## rock-salt nickel oxide, temperature: 300, grain: 20
GGA-PBEsol results
remark: without scattering by spins
lattice thermal conductivity along the most conductive direction at room temperature from the Boltzmann transport equation with PBEsol: 17.43 W m-1 K-1
average κL at room temperature without isotope scattering (PBEsol, phonon BTE): 18.07 W m-1 K-1
a-axis lattice thermal conductivity at room temperature (BTE, PBEsol): 17.43 W m-1 K-1
PBEsol phonon thermal conductivity in the b direction at room temperature from Boltzmann transport theory: 17.43 W m-1 K-1
κ_lat,c (300 K, BTE, PBEsol): 17.43 W m-1 K-1
measured: thermal conductivity 20 W/(m K) (ceramic, 300 K, 11.5% porosity)

## hexagonal TaWAs2 in P-6m2
r²SCAN results
volume per atom: 16.7 Å^3/atom

## triclinic GeNbCl5F3 in P-1
r²SCAN+rVV10 results
volume per atom: 24.0 Å^3/atom

## monoclinic SrCa(O2)2 in C2
r²SCAN+rVV10 results
volume per atom: 13.3 Å^3/atom

## YThH4 in P4/mmm
r²SCAN results
volume per atom: 12.7 Å^3/atom

## KAuGe in P213
HSE06, intrinsic part, bands filled at 300 K results
intrinsic spin Hall conductivity calculated with HSE06: 174 ħ/e S/cm
HSE06 intrinsic SHC for a spin current polarized along its flow direction: 18 ħ/e S/cm

## trigonal Re3Ru2OsB9 in P3m1
r²SCAN results
density ρ: 12.21 g/cm^3
energy above the lowest-energy combination of other phases: 6 meV/atom
cohesion energy: 7.00 eV per atom
total density of states (TDOS) at EF: 0.23 per eV per atom

## Tl3PbZrTe4I in P21/c
r²SCAN+rVV10 results
volume per atom: 34.7 Å^3/atom

## triclinic SrHgB2O5 in P-1
r²SCAN results
incompressibility: 55 GPa

## hexagonal ZnMoN2 in P63/mmc
r²SCANh results
ε(0): 33.8

## tetragonal ZnSi7P2 in I-4m2
HSE results
volume per atom: 19.8 Å^3/atom

## KLa2Ga3Ge5As4O2 in Pm
HSE results
E_form: -1.04 eV per atom